DFT results

VFeSb [P63/mmc], (10-11) slab by r2SCAN -> specific surface energy 0.68 J/m2
half-Heusler TiPtGe [F-43m], temperature: 300, doping: 20 by r²SCAN's bands with HSE06's correction to the gap (with spin-orbit coupling) -> calculated band gap with SOC (negative for band overlap) 1.47 eV
KCl5 [P-1], (110) slab by r²SCAN+rVV10 -> specific surface energy 0.17 J/m2
Zr3Ni4Si4 [Immm] by r2SCAN -> calculated density 6.62 g/cm³, energy relative to competing phases -19 meV per atom, cohesive energy (E_coh) 5.84 eV per atom, DOS(E_F) 0.19 per eV per atom